DFT results

Formula	Symmetry	Case	Functional	Remark	Result
ZrHfO4	Pc, monoclinic	S substituting for O (S_O), polar orthorhombic phase, Hf and Zr in alternate (001) planes, charge +3, spin 1/2, on the O site with 2 Hf and 1 Zr at a mean 2.11 Å, about C1 symmetry, nucleus: Hf with 7 O at 2.06 to 2.35 Å and 1 S at 2.97 Å, 2.97 Å from the atom with the most spin	DFT-HSE06	this charge is never the stable one; the isotropic part lacks core polarization	principal ¹⁷⁷Hf hyperfine value (smallest in size) 7.16 MHz; principal ¹⁷⁷Hf hyperfine value (middle in size) 7.77 MHz; principal ¹⁷⁷Hf hyperfine value (largest in size) 11.1 MHz
the reaction CH2OH* → CH2* + OH* on Al/Cu-terminated η2-CuAl(001) (axes b < c < a)	-	-	RPBE//rev-vdW-DF2	not checked against measurements	reaction energy (each species adsorbed separately) -1.09 eV
homogeneous gas-phase protolytic reaction between Ta(CH3)3(NH2)Cl and NH3 producing Ta(CH3)3(NH2)2 and HCl	-	-	transition-state theory with Eckart tunneling on PW6B95-D3(BJ)//ωB97X-D3(BJ)	the same calculation in ωB97M-V missed its lab check on rates; a lower saddle may exist	log10 of the rate constant in cm³ molecule⁻¹ s⁻¹ (100 °C, high-pressure limit) -23.9; log10 of the rate constant in cm³ molecule⁻¹ s⁻¹ (200 °C, high-pressure limit) -21.7; log10 of the rate constant in cm³ molecule⁻¹ s⁻¹ (300 °C, high-pressure limit) -20.3; log10 of the rate constant in cm³ molecule⁻¹ s⁻¹ (400 °C, high-pressure limit) -19.2
the aqueous cleavage of the Si-N bond of SiF3-NHSi(NH2)3 (a cluster model of silicon nitride) by water (helped by H3PO4)	-	3 further explicit waters, etchant at 1 mol/L, associative path	ωB97M-V/SMD//B3LYP-D4	this method missed its lab check; ωB97M-V's Si-N barriers are far below those from measured etch rates	gas-phase electronic part of the Gibbs energy barrier at 25 °C 7.0 kJ/mol; continuum solvation part of the Gibbs energy barrier at 25 °C 20.3 kJ/mol; zero-point part of the Gibbs energy barrier at 25 °C -9.8 kJ/mol; thermal enthalpy part of the Gibbs energy barrier at 25 °C -2.8 kJ/mol; entropic (-TΔS) part of the Gibbs energy barrier at 25 °C 6.2 kJ/mol
amorphous InGaO_x (In/Ga = 1/5)	-	Ga atom (bonded to 4 O; 2.66 Å from the defect) at an O vacancy holding one H (charge +1; as H on metal; the missing O was bonded to 4 Ga; nearest metals Ga at 1.9 Å, Ga at 2.1 Å, Ga at 2.5 Å, Ga at 2.7 Å and Ga at 3.0 Å)	DFT-r2SCAN	not checked against measurements; a learned potential made the glass; the structure isn't a minimum in HSE06; includes a lasting rearrangement of the glass; without the cell's charged background, about 0.2 eV higher per unit of positive charge; with the core hole its sign may differ	initial-state Ga 1s binding-energy shift (relative to its element's mean in the defect-free film) -0.21 eV; initial-state Ga 1s binding-energy shift (relative to the same atom without the defect) -0.17 eV
reaction Ru(Me-amd)(CO)* → Ru(CO)* + Me-amd* on Ru(10-15) precovered with 11.8 O per nm²	-	1.35 nm² cell, Me-amd: N,N'-dimethylacetamidinate	harmonic transition-state theory on optB88-vdW//rev-vdW-DF2	the same calculation in rev-vdW-DF2 missed its lab check on clean surfaces' barriers; the saddle has no imaginary mode on a rigid slab; the search may have missed a lower arrangement of the layer; DFT didn't follow the whole path	log10 of the forward rate constant in s⁻¹ (200 °C) -3.4; log10 of the forward rate constant in s⁻¹ (300 °C) -1.0; log10 of the forward rate constant in s⁻¹ (400 °C) 0.8
wurtzite ZnO	P63mc	In on Zn's site next to a vacancy of O, in its lowest form at each charge	DFT-r2SCAN	the pair may not be bound; not checked against measurements	relaxation volume (charge +3, Fermi level at the valence band top) 26.4 Å³; relaxation volume (charge +3, Fermi level at the conduction band bottom) 31.3 Å³; slope of the formation energy with tensile biaxial strain in the (001) plane (charge +3, Fermi level at the valence band top) -345 meV/%; slope of the formation energy with tensile strain under uniaxial stress along [100] (charge +3, Fermi level at the valence band top) -91 meV/%
SrZrO3 perovskite (1 Zr_Sr + 1 Sr vacancy per 8 f.u.)	-	most stable configuration found, relaxed to zero stress, Pmm2, a_pc ≤ b_pc ≤ c_pc	DFT (LDA)	not checked against measurements; the cell is polar, so this may be a frozen ferroelectric's response; includes local shifts around the defects	ionic polarization from formal charges 11.4 μC/cm²
O at an interstitial site near the interface between the WS2 monolayer and its amorphous HfO2 overlayer	-	host a-HfO2, depth from interface 2: 3.7 Å, bonded neighbors: 2 Hf at q = 0, 4 Hf at q = -2	HISS	one site in one model; shallow levels aren't counted; includes a wider rearrangement of the stack; the defect moves or rebonds away from this site; its depth differs with its charge	stable charge with the Fermi level at the VBM of monolayer WS2 0.00 e; stable charge with the Fermi level at the CBM of monolayer WS2 -2 e
gas-phase addition Mo((CH3)3CN)2(N(CH3)2)2 + SiH4 → MoH(SiH3NC(CH3)3)((CH3)3CN)(N(CH3)2)2	-	-	transition-state theory with Eckart tunneling on PW6B95-D3(BJ)//ωB97X-D3(BJ)	not checked against measurements; part of the path wasn't followed, so the barrier may be higher; may be far slower at low pressure	log10 of the rate constant in cm³ molecule⁻¹ s⁻¹ (100 °C, high-pressure limit) -24.8; log10 of the rate constant in cm³ molecule⁻¹ s⁻¹ (200 °C, high-pressure limit) -22.8; log10 of the rate constant in cm³ molecule⁻¹ s⁻¹ (300 °C, high-pressure limit) -21.4; log10 of the rate constant in cm³ molecule⁻¹ s⁻¹ (400 °C, high-pressure limit) -20.4
CH2CHCH(CH2)O adsorbed on the Rh(100) surface	-	-	RPBE//rev-vdW-DF2	the same calculation in rev-vdW-DF2 missed its lab check	formation energy (against CH4(g), H2O(g) and H2(g)) 5.13 eV
amorphous In-Ga-Zn oxide (In:Ga:Zn = 2:3:1)	-	In atom (bonded to 6 O; 3.53 Å from the defect) at interstitial H (charge +1; as a hydroxyl; nearest metals Ga at 2.5 Å, Zn at 2.6 Å, Zn at 2.8 Å, In at 2.9 Å and In at 2.9 Å)	LAK on r2SCAN geometries	such values missed their lab check, which had only other elements; a learned potential made the glass	quadrupole coupling C_Q of ¹¹⁵In -272 MHz
a-InGaZnO (In:Ga:Zn = 5:1:3)	-	O atom (bonded to 2 In and 1 Zn; 3.91 Å from the defect) at an O vacancy holding one H (charge -1; as H on metal; the missing O was bonded to 2 In and 2 Zn; nearest metals In at 1.7 Å, In at 2.0 Å, Zn at 2.3 Å, Zn at 2.9 Å and Ga at 3.6 Å)	DFT-r2SCAN	such values missed their lab check; a learned potential made the glass; it may ionize in a larger cell; metals trap two of the electrons, and in HSE06 such forms are almost never as stable as charge +1	quadrupole coupling C_Q of ¹⁷O 5.24 MHz; field-gradient asymmetry η 0.46
the reaction SiH2I2* → SiH2I* + I* on Ni/Si-terminated NiSi(111) precovered with 6.9 Cl per nm²	-	1.16 nm² cell	optB88-vdW//rev-vdW-DF2	the same calculation in rev-vdW-DF2 missed its lab check on clean surfaces' barriers; the barrier may be too low, as DFT didn't follow the whole path	reverse activation barrier from the separately adsorbed products 1.57 eV; energy of the transition state relative to the gas-phase reactant 0.79 eV
4H-SiC(0001):OH, with a 1:1 ratio of OH to top-layer Si atoms	-	ordered monolayer of the silanetriol C6H3F5O3Si (O-H* + R-Si(OH)3 → O-Si(OH)2R* + H2O, R = pentafluorophenyl), molecular coverage 3.05 nm⁻², 1 per periodic cell	rev-vdW-DF2	this kind of calculation missed its lab check; on the hexagonally stacked one of this polytype's two terraces; such tilts were far too large; the silanes aren't cross-linked	tilt of the tails from the surface normal 40 degrees
amorphous InZnO_x (In/Zn = 5/1)	-	Zn atom (neighbours O at 2.01, 2.04, 2.07, 2.15 and 2.27 Å; nearest metal Zn at 2.68 Å), quenched, defect-free, sample ID 3	DFT-r2SCAN	not checked against measurements; a learned potential made the glass	initial-state Zn 1s binding-energy shift (relative to its element's mean in the defect-free film) 0.10 eV
GaN (0001) bearing three Cl atoms for each four Ga atoms of the top layer	-	one impact of a neutral 15 eV Ar atom, straight down the normal, aimed 1.42 Å off the Cl atom sitting 1.8 Å above the top and 0.16 Å off the Ga atom sitting 0.1 Å below the top, slab at 0 K	r2SCAN molecular dynamics	not checked against measurements; one trajectory, not a mean	number of the slab's bonds left broken (between the atoms that remain, after relaxing) 6; number of new bonds in the slab (between the atoms that remain, after relaxing) 6
hydroxylated (101) surface of α-cristobalite SiO2, 4.9 OH nm⁻², all single silanols	-	reaction O-H* + Ni(EtCp)2 → O-Ni(EtCp)* + EtCpH (first ligand exchange), 1.63 nm² supercell	r2SCAN+rVV10	-	Bader charge of the reacting H atom at the transition state 0.42 e; Bader charge of the reacting Ni atom at the transition state 0.93 e
bare Nb(110)	-	ordered monolayer of the carboxylic acid C11H5F17O2 (R-COOH → RCOO* + ½ H2, R = 1H,1H,2H,2H-perfluorodecyl)	rev-vdW-DF2	not checked against measurements; a small difference, which magnifies errors; at one density or more, a carboxylate has bent over, and binds through its carbon too	reaction energy per added molecule (on going from 2.61 to 3.26 per nm², negative if favourable) -4.6 eV; reaction energy per added molecule (on going from 3.26 to 3.72 per nm², negative if favourable) -2.9 eV
aqueous-phase [Hg(NH2OH)(OH)(H2O)]+	-	T-shaped, singlet, ligand bound by 1 amine N, protonated at O on N; ligand, in any protonation state: hydroxylamine	ωB97M-V/SMD//B3LYP-D4 with 12 explicit outer waters	-	total intrinsic atomic orbital charge on the outer waters 0.26 e
amorphous La2Si2O7 network	-	reaction Si-O + HCl → Si-Cl + H-O of one molecule with one Si-O bond, one site chosen for a low-lying TS, bond length 1.6 Å, attacked Si neighbors: 4 O, leaving O neighbors: 1 Si + 2 La, angles to the bond: 95°, 116°	r2SCAN on r2SCAN+rVV10 geometries	the same calculation in r2SCAN+rVV10 missed its lab check on reaction energies; a learned potential made the glass; other bonds change too; the search is unsure in glasses with a metal; the molecule falls apart with no barrier; the attacked bond doesn't fully break	reaction energy (from the free gas and the empty glass, negative if favourable) 0.69 eV
HI adsorbed on Mo(110) precovered with 1.1 PhMe per nm²	-	supercell area of 1.75 nm²	rev-vdW-DF2	this method missed its lab check on clean surfaces	adsorption energy (negative if bound) -0.85 eV
alpha-Al2O3	R-3c	Ga on Al's site next to Si on Al's site, charge 0, spin 1/2, about C3 symmetry, nucleus: O with 3 Al at 1.81 to 1.91 Å and 1 Ga at 1.96 Å, 1.96 Å from the atom with the most spin, mean of 3 alike	DFT-HSE06	this charge is never the stable one	net p spin on the atom (in its PAW sphere) 0.080 electrons
HfO2/SiO2 on (001) Si0.75Ge0.25 coherently strained to silicon	-	Si atom (bonded to 1 H at 1.48 Å, 2 Si at 2.33 Å and 1 Ge at 2.38 Å; bonded to the added H; 1.6 Å into the Si0.75Ge0.25 from the Si0.75Ge0.25/SiO2 interface at the channel's upper face) at a Si vacancy with added 3 H (charge +1; 2.9 Å into the Si0.75Ge0.25 from the Si0.75Ge0.25/SiO2 interface at the channel's upper face) in a stack	r2SCAN ΔSCF on HSE06 geometries	atoms' shifts narrowly missed their lab check; one small model of the interface; the alloy is an ordered stand-in; the frozen core made Si's shifts 12% too large in test molecules	core-level Si 2p binding-energy shift (relative to the same atom without the defect) 0.07 eV
low-density amorphous InGaZnO4 (4.75 g/cm³)	-	Zn atom (neighbours O at 1.94, 1.99, 2.00 and 2.02 Å; nearest metal Zn at 2.83 Å; 3.67 Å from the defect) at an O vacancy (charge +1; the missing O was bonded to 2 In and 1 Zn; nearest metals In at 2.1 Å, Zn at 2.4 Å, Zn at 2.8 Å, Zn at 3.7 Å and Ga at 4.0 Å)	DFT-r2SCAN	a learned potential made the glass; this form is never the stable one in HSE06	net s spin on the atom (in its PAW sphere) 0.003 electrons; net p spin on the atom (in its PAW sphere) 0.002 electrons; net d spin on the atom (in its PAW sphere) 0.002 electrons
WC	P-6m2, hexagonal	fluorine trapped by the carbon vacancy, 6 W and 8 C around the fluorine atom	DFT-r2SCAN	rough, from a coarse k-mesh	relaxation volume 2.6 Å³
a-InGaZnO (In:Ga:Zn = 3:1:1)	-	Zn atom (bonded to 4 O; to 5 O without the defect; 2.53 Å from the defect) at an O vacancy with one H 3.4 Å away (charge -1; as H on metal; the missing O was bonded to 2 In, 1 Ga and 1 Zn; the metals nearest to the vacant site are In at 1.9 Å, In at 1.9 Å, In at 2.5 Å, Zn at 2.5 Å and Ga at 3.3 Å)	DFT-r2SCAN	not checked against measurements; a learned potential made the glass; metals trap two of the electrons, and in HSE06 such forms are almost never as stable as charge +1; without the cell's charged background, about 0.2 eV higher per unit of positive charge; with the core hole its sign may differ	initial-state Zn 1s binding-energy shift (relative to its element's mean in the defect-free film) 0.05 eV; initial-state Zn 1s binding-energy shift (relative to the same atom without the defect) 0.01 eV
TiN(111), with a full layer of NH in the places of the next N	-	Al atom (in C2H6Al; bonded to 2 C, and to 2 N of the surface) of the adsorbed product of the step N-H* + AlMe3 → N-AlMe2* + CH4, coverage 1.08 per nm²	r2SCAN ΔSCF on r2SCAN+rVV10 geometries	not checked against measurements; an idealized termination; the product may have lower forms	core-level Al 2p3/2 binding-energy shift (relative to Al bonded to 3 C in gaseous AlMe3, after adding the adsorbate-free surface's work function) -3.80 eV; initial-state part of the Al 2p3/2 shift (relative to Al bonded to 3 C in gaseous AlMe3, after adding the adsorbate-free surface's work function) -1.44 eV; final-state (screening) part of the Al 2p3/2 shift (relative to Al bonded to 3 C in gaseous AlMe3, after adding the adsorbate-free surface's work function) -2.36 eV
single Co adatom at a square-microfacet (A-type) step on the Pd(111) surface	-	-	r2SCAN+rVV10	the adatom is metastable, as it's lower once it enters or rearranges the surface; the slab's magnetism may be an artefact	energy at the step's foot relative to the terrace -0.941 eV
amorphous As2Se3 network	-	one N2 molecule, min.-energy site, 1 cell, d(center–nearest atom) = 3.27 Å in pristine glass, min. contact d(N···Se) = 3.38 Å	PBE0-D3(BJ) on r2SCAN+rVV10 geometries	not checked against measurements; a learned potential made the glass	solution energy (from the free gas, negative if bound) -0.20 eV
clean platinum (111) surface	-	ordered monolayer of the alkyne C10H18 (R-C≡CH → RCC* + ½ H2, R = octyl), molecular coverage 4.28 nm⁻², 2 per periodic cell	rev-vdW-DF2	this kind of calculation missed its lab check; such tilts were far too large	mean tilt of the tails from the surface normal 41 degrees
a rearranged form of bare C54-TiSi2(001), after adsorbing 7.7 Br per nm²	-	1.57 nm² cell	r2SCAN+rVV10	a rebuilt layer, which a real surface needn't reach	mean Bader charge before the modification (lifted surface Ti bonded to 4 Br of the added atoms) 1.20 e; mean Bader charge after the modification (lifted surface Ti bonded to 4 Br of the added atoms) 1.62 e; mean length of the intact back bonds to Si before the modification (lifted surface Ti bonded to 4 Br of the added atoms) 2.591 Å; mean length of the intact back bonds to Si after the modification (lifted surface Ti bonded to 4 Br of the added atoms) 2.603 Å